First-principles data

[rev-vdW-DF2] Si2H6 adsorbed on Rh(211) with an Cl precoverage of 5.6 nm⁻², surface cell area 1.07 nm² (remark: an adsorbed state may be short-lived; only a state on top of the layer, and a chemisorbed one may have been missed; it may split as it lands): maximum Si-H bond length within the adsorbate = 1.50 angstrom, intra-adsorbate Si–Si bond length = 2.35 angstrom